ZrTiN glass (atomic ratio Zr:Ti:N = 72:18:10) | r2SCAN meta-GGA (remark: a learned potential made the glass; some cells are partly ordered) | harmonic heat capacity (100 K) 0.207 J/(g K) | harmonic heat capacity (150 K) 0.256 J/(g K) | harmonic heat capacity (200 K) 0.281 J/(g K) | harmonic heat capacity (250 K) 0.295 J/(g K) | harmonic heat capacity (300 K) 0.304 J/(g K) | harmonic heat capacity (400 K) 0.314 J/(g K)
C:H glass (56 at.% C and 44 at.% H, density 2.476 g/cm³) | r²SCAN+rVV10 (remark: a learned potential made the glass) | Young's modulus 392.317 GPa | mean coordination 3.851 | mean bond length 1.501 Å | formation energy 0.244 eV/atom | pressure 32.219 GPa
amorphous Zr50Hf42La8 oxide | r²SCAN+rVV10 (remark: a learned potential made the glass) | Cahill-Pohl minimum thermal conductivity at 300 K 0.95 W/(m K) | Cahill-Pohl minimum thermal conductivity at high temperature 1.1 W/(m K) | longitudinal speed of sound 5.13 km/s | transverse speed of sound 2.63 km/s
non-crystalline MoSi (atomic ratio Mo:Si = 67:33) | r2SCAN meta-GGA (remark: a learned potential made the glass; some cells are partly ordered; not converged) | thermopower at 300 K -2.1 μV/K